Simulation summary

1. clinopyroxene CaZnGe2O6 (space group C2/c): GW (G0W0 from r2SCAN) calculated least direct gap 5.51 eV, quasiparticle weight at valence top 0.78, quasiparticle weight at conduction bottom 0.84, calculated band gap with spin-orbit coupling 5.34 eV, calculated least direct gap with spin-orbit coupling 5.51 eV
2. tetragonal Pd12AgSn3 (space group P4/mmm): r²SCAN resistivity times mean free path along worst axis 19.4 ×10⁻¹⁶ Ω m²
3. monoclinic K7Fe5S10 (space group C2/c): r2SCAN+rVV10 shifted to the HSE06 gap calculated onset above band gap 0.01 eV, onset of direct absorption at 10 per μm 2.97 eV, direct absorption at 589 nm 0.00 per μm, efficiency of an ideal solar cell 0.5 μm thick by direct absorption 12.3 %
4. monoclinic La3Cu2In3 (space group C2/m): r²SCAN elastic constant (C46) 4.3 GPa
5. cubic dicobalt arsenide (space group Fm-3m): r²SCAN calculated band gap 0.0 eV
6. Ba2Pd6GaSb (space group R-3m): r²SCAN colour CIELAB (L*) 76, colour CIELAB (a*) -1, colour CIELAB (b*) 1, colour CIELAB (C*) 1
7. orthorhombic KHfON (space group Pca2_1): r²SCAN field gradient Vzz (N) 1.09 ×10²¹ V/m², field gradient's asymmetry (N) 0.03, quadrupole coupling size (N) 0.538 MHz, highest NQR line (N) 0.408 MHz
8. Ta2NbB6 (space group P6/mmm): r²SCAN colour CIELAB (L*) 87, colour CIELAB (a*) -1, colour CIELAB (b*) 2, colour CIELAB (C*) 2
9. tetragonal Cu6TaNbS8 (space group P-4m2): r²SCAN r2SCAN gap without the coupling 1.87 eV
10. hexagonal Hf2Nb2Al3 (space group P6/mmm): r²SCAN mean Bader basin volume (Hf) 17.0 Å³, mean Bader basin volume (Nb) 19.3 Å³, mean Bader basin volume (Al) 17.3 Å³
11. monoclinic Rb2Ni2PoO6 (space group C2/m): r2SCAN+U hole mass (at 2° from the normal to the bc plane) 11 m_e, hole mass (along b) 20 m_e, hole mass (at 2° from c) 39 m_e
12. PbCdTeO6 (space group P-31c): r²SCAN field gradient Vzz (Pb) 19.3 ×10²¹ V/m², field gradient's asymmetry (Pb) 0.00, field gradient Vzz (Cd) 0.61 ×10²¹ V/m², field gradient's asymmetry (Cd) 0.00, field gradient Vzz (Te) 3.53 ×10²¹ V/m², field gradient's asymmetry (Te) 0.00